Q: What does AM05 give for AgCuCl₂ (P3m1) (under biaxial strain of +1.2% in the (0001) plane)?
A: The hole mass (harmonic mean over directions) is 1.079 m_e, the energy relative to the unstrained cell is 0.645 meV/atom and the mean in-plane stress, positive in tension is 0.398 GPa.

Q: What does PBE give for HfSn3S8 (R-3m)?
A: The hole mass (harmonic mean over directions) is 1.042 m_e.